compound & symmetry & theory & net magnetic moment [μB per atom] \\
\hline
LaOTe₂ & Cmcm & r2SCAN+rVV10 & 0.00 \\